Calculated properties

Task: estimate the PET-MAD-S 1.6 (machine-learned potential) result for cubic Li2AuGe [F-43m] (at the lattice parameters of Li2AuSn).
Answer: wavenumber of the lowest-lying optical phonon at the Brillouin zone centre (negative if imaginary) 77.02 cm⁻¹

Q: What does PBE+D4 give for trigonal MgZn2O3 [P-3m1] (external pressure of 6 GPa)?
A: The wavenumber of the lowest-lying optical phonon at the Brillouin zone centre (negative if imaginary) is 124.0 cm⁻¹ and the mean high-frequency relative permittivity is 4.415.